HSE06 on r2SCAN geometries predicts that an added Sn atom in a-SiOCN (11% H) (charge state 0, averaged over the lowest-energy site in each cell) (remark: not checked against measurements; the glass is a bond-switching model) has a solution energy (against a free Sn atom) of -1.61 eV.